DFT results

According to rev-vdW-DF2, the reaction N2O* → NO* + N* on Mo(110) precovered with 10.7 CO per nm² (1.12 nm² cell) (remark: this method missed its lab check on clean surfaces' barriers; the barrier may be too high, as the path starts above the reactants' lowest state; any barrier to entering the layer is left out) has a transition-state level on the energy profile, with the gas-phase reactant as zero of -0.73 eV. According to rev-vdW-DF2, CH3CH2OH* → CH3CHOH* + H* on EtCp-precovered Rh(111) (1.9 EtCp/nm²) (A = 1.57 nm²) (remark: this method missed its lab check on clean surfaces' barriers; any barrier to entering the layer is left out) has a transition-state level on the energy profile, with the gas-phase reactant as zero of 0.10 eV.